compound; case; method; remark; electronic dielectric constant along a; high-frequency dielectric constant along b; ε^∞_cc
anatase TiO2 with 1 In for Ti and 1 P for Ti in 16 formula units; lowest arrangement found, stress-free, space group Pm, the ideal anatase cell's axes a ≤ b; PBEsol on r2SCAN+rVV10 geometries; this method missed its lab check; 6.54; 6.05; 5.66
NaTaO3 perovskite; (111) layer biaxially strained by +2%, P21/c space group, pseudocubic axes a, b, c sorted from shortest to longest; LDA; the same calculation in PBEsol on the r2SCAN+rVV10 structure missed its lab check; 5.34; 5.34; 5.35
perovskite-type BaZrO3 in which cadmium replaces 1 of the barium atoms in 8 formula units; σ = 0, Pm, pseudocubic axes sorted a ≤ b ≤ c; LDA; the same calculation in PBEsol on the r2SCAN+rVV10 structure missed its lab check; 4.97; 4.94; 5.07